Simulation summary

compound; space group; system; method; result
V2HfN; P4/nmm; -; OFR2; formation energy -1.01 eV/atom
KSnH; Ama2; -2% biaxial strain in the (001) plane; r2SCAN meta-GGA; volume 27.1 Å³/atom